{"compound": "a free-standing (101) film of 5 cation layers cut from tetragonal (P42/nmc) Hf0.5Zr0.5O2", "system": "indexed on a 3.6 × 3.6 × 5.2 Å cell, Hf and Zr in alternate planes, with 2 H2O taken up on each face per 45 Å² cell", "method": "r2SCAN on r2SCAN+rVV10 geometries", "remark": "the same calculation in r2SCAN+rVV10 missed its lab check; it may have no barrier to the lower form; only metastable", "surface energy (mean of both faces, relative to the crystal and free H2O at 0 K) [J/m²]": 0.3}